First-principles data

r²SCAN+rVV10//rev-vdW-DF2 run on reaction Ir(hfac)(CO)2(g) + 7 H2O(g) → Ir(s) + CF3CHO(g) + 5 CO2(g) + 11/2 H2(g) + 3 HF(g), hfac: hexafluoroacetylacetonate (remark: this method missed its lab check, putting depositions too far uphill) finished: electronic reaction energy = 1.27 eV, reaction free energy with each gas at 1 bar (200 °C) = -3.76 eV, reaction free energy with each gas at 1 bar (300 °C) = -4.56 eV, reaction free energy with each gas at 1 bar (400 °C) = -5.39 eV
PBE0-D3(BJ)//ωB97X-D3(BJ) run on reaction Fe(CO)3(PF3)(g) + e⁻ → Fe(CO)3(g) + PF3⁺(g) + 2e⁻ (remark: not checked against measurements; a ground state's spin is unsure) finished: thermochemical threshold energy at 0 K = 12.56 eV